Simulation summary

Crystal; Symmetry; Case; experimental value; Functional; Result
trigonal PdTe2 (palladium ditelluride); P-3m1, #164; +2.25% shear strain between [1-100] and [0001]; -; DFT (PBEsol); lowest optical phonon at the zone centre (negative if imaginary) 75.93 cm⁻¹
monoclinic Ta5NbN3 (tantalum niobium nitride); Cm, #8; +2% biaxial strain in the (001) plane; -; DFT (PBEsol); calculated band gap 0.00 eV
InAl3O6; R-3; R-3 order with 12% unlike pairs; -; DFT (PBE); energy relative to the R3 order with 50% unlike pairs 0.528 meV/atom
monoclinic SiGe2N4; P21/m, #11; -; -; HSE06 hybrid DFT; calculated smallest direct gap 4.552 eV
trigonal Li2MnN2 (lithium manganese nitride); P-3m1, #164; -1.5% uniaxial strain along [1-100]; -; DFT (PBEsol); calculated band gap 0.18 eV
Ti3V2Ge3; P63/mcm; +1.6% uniaxial strain along [0001]; -; r2SCAN meta-GGA; volume 15.2 Å³/atom
InGaAlP3; P3m1; -; -; GW (G0W0@PBE); calculated band gap 1.89 eV
TiO2; P63/mmc; -; TiO2 (anatase, I41/amd): smallest direct gap 3.5 eV; DFT (PBEsol); calculated smallest direct gap 3.307 eV